When Ti2SiGe (Pmmm) (+0.8% [100] uniaxial strain) is calculated with PBEsol, the density of states within about 0.2 eV of the Fermi level is 0.583 states/eV per atom, the energy relative to the unstrained cell is 0.309 meV/atom and the uniaxial stress, positive in tension is 0.855 GPa.

When Pb2Al (I4/mmm) is calculated with optB88-vdW, the density of states within about 0.2 eV of the Fermi level is 0.585 states/eV per atom.

We ran r²SCAN on Fe2AsBr (P-6m2) and found that its density of states within about 0.2 eV of the Fermi level is 1.165 states/eV per atom, its mean Fermi velocity is 1.957 10⁵ m/s, its spin polarisation near the Fermi level is -46.07 % and its largest spin moment on one atom is 2.758 μB.

We ran r²SCAN on TaW3Mo2 (Amm2) and found that its density of states within about 0.2 eV of the Fermi level is 0.400 states/eV per atom.